| Crystal | Symmetry | System | Method | Remark | Result |
|---|---|---|---|---|---|
| ScBiTe | P4/nmm | - | PET-OMAD-S (machine-learned potential) | - | formation energy -0.79 eV per atom |
| Zr3Nb3Ir2 | Pmm2 | +1.12% shear deformation between [100] and [001] | SOGGA11 | - | density of states within about 0.2 eV of the Fermi level 0.863 states/eV per atom |
| AgRu2Al3In | Amm2 | - | GGA-PBEsol | - | density of states within about 0.4 eV of the Fermi level 0.425 states/eV per atom |
| YNi2Cd | P6_3/mmc | - | PET-OMat-S (machine-learned potential) | - | elastic constant C44 37.88 GPa; Poisson's ratio (Hill average) 0.349; longitudinal speed of sound in a polycrystal 4.271 km/s; transverse speed of sound in a polycrystal 2.056 km/s; elastic Debye temperature 264.3 K |
| C2Cl16Si6 | P-1 | - | HSE06+D3 | - | longest distance from Si to its first shell of neighbours 2.027 Å |
| ordered In0.875Al0.125P | Amm2 | - | DFT-LDA | - | electron effective mass 0.05 electron masses |
| RbTaP2O8 | C2/m | +1.5% uniaxial strain parallel to [001] | r²SCAN | - | energy relative to the unstrained cell 0.073 meV/atom; uniaxial stress, positive in tension 0.470 GPa |
| Mo3PbO8 | Immm | - | GGA-PBEsol | doubtful | volume 12.3 Å³ per atom |